Q: What does r2SCAN give for MnAl (manganese aluminum) in #221?
A: The net magnetization is 1.6 μ_B/atom.

Task: estimate the PBEsol result for CsCuAs in #12 (-0.5% biaxial strain in the (100) plane) (remark: doubtful: the k-mesh, or the interpolation on it, may be too coarse).
Answer: total energy per atom referenced to zero strain 0.369 meV per atom and half-trace of the in-plane stress tensor (compression negative) -0.297 GPa

Q: What does r2SCAN give for Na₆AsPS₈ in #6 (+1% uniaxial strain along [001])?
A: The d_max from P to its first coordination shell is 2.049 angstrom and the avg. transverse strain εT is -0.413 %.

Q: What does r²SCAN+SOC give for Y₄RuNi₃ in #139?
A: The DOS near EF (about ±0.4 eV) is 0.594 states/eV per atom.

Task: estimate the LDA result for CdPbO2 in Pmm2 (at 8 GPa) (remark: doubtful).
Answer: orientationally averaged effective hole mass (harmonic average) 1.531 m0

Task: estimate the r2SCAN result for In₄GaAsSb₄ in #44 (+1.6% biaxial strain in the (001) plane, other dimensions held).
Answer: computed band-gap energy 0.0 eV

Q: What does PET-OMat-S (machine-learned potential) give for TiCoCuNi in #216?
A: The formation energy is -0.1 eV per atom.

Q: What does r2SCAN give for V₅Se₄ in #87 (+1.5% uniaxial strain along [100])?
A: The c lattice constant is 3.330 angstrom, the density is 6.567 g/cm3, the average nearest-neighbor distance is 2.490 angstrom, the shortest center-to-vertex distance in the Se coordination polyhedron is 2.464 angstrom, the d_max from Se to its first coordination shell is 2.651 angstrom and the avg. transverse strain εT is -0.499 %.

Task: estimate the PET-OMat-S (machine-learned potential) result for Ta₈Cr in #139.
Answer: formation energy 0.0 eV per atom

Q: What does r²SCAN+rVV10 give for SnC₂N₂O₂ in #2?
A: The computed direct gap Eg,dir is 3.946 eV.

Task: estimate the r2SCAN result for TiNb₅Ga₂C₂ in #38 (on the lattice of Zr5TiGa2C2).
Answer: Debye temperature from elastic constants 387.3 K

Task: estimate the r2SCAN result for Cd₃Hg₃Se₅Te in #12 (on the lattice of Zn3Hg3Se5Te).
Answer: DOS near EF (about ±0.4 eV) 0.295 states/eV per atom

Q: What does HSE06+D3 give for C₂P₄O₄Se₃ in #15?
A: The CBM effective mass is 0.94 m0.

Task: estimate the PBEsol+DMFT result for K₂BaMnV₂O₈ in #164 (+1% biaxial strain in the (11-20) plane).
Answer: largest screened d-shell local moment in the paramagnetic phase 4.776 Bohr magnetons and largest instantaneous d-shell moment m_inst 4.800 Bohr magnetons

Q: What does SG4 give for NiCo₂Ge₂ in #127?
A: The V/N is 12 A^3/atom.

Q: What does PBEsol give for Au₂CoGeS₄ in #31 (remark: not the ground state)?
A: The DOS near EF (about ±0.4 eV) is 0.588 states/eV per atom, the spin polarization near EF is -23.20 % and the maximum site-projected spin moment is 1.292 Bohr magnetons.

Q: What does r2SCAN give for Zn₄TeSSe₂ in #8?
A: The V/N is 23 A^3/atom.

Q: What does HSE06 give for Li3SbS3 in R-3 (-1% biaxial strain in the (0001) plane)?
A: The computed direct gap Eg,dir is 3.085 eV.

Task: estimate the HSE06 result for CaCdNb₄O₁₂ in #12 (-1.5% uniaxial strain along [010]).
Answer: d_max from Nb to its first coordination shell 1.985 angstrom and avg. transverse strain εT 0.566 %

Task: estimate the PBEsol result for CeCuO₃ in #167.
Answer: V/N 11 A^3/atom

Q: What does HSE06 give for NaScAg₂Cl₆ in #146?
A: The V/N is 25 A^3/atom.

Q: What does r2SCAN give for AlAg in #51?
A: The R(589 nm) is 68.77 %, the index of refraction at 589 nm is 3.591, the extinction coefficient κ (λ = 589 nm) is 4.992, the index of refraction at 193 nm is 0.837 and the extinction coefficient κ (λ = 193 nm) is 1.497.

Q: What does PET-OMat-S (machine-learned potential) give for ZnSnHg₄S₂Se₄ in #8?
A: The formation energy is -0.3 eV per atom.

Q: What does HSE06 give for BaCrS2 in P4/nmm (spins up-down-up-down)?
A: The net magnetization is 0.0 μ_B/atom.